Task: estimate the rev-vdW-DF2 on r2SCAN+rVV10 geometries result for single Zn atom on suspended single-layer 1H-MoTe2 with one V_Te in the top face (remark: not checked against measurements; assumes that the spin changes freely).
Answer: penetration barrier from above, relative to the landing site 2.77 eV and ΔE‡ for upward passage through the sheet, relative to the landing site on the lower face 1.66 eV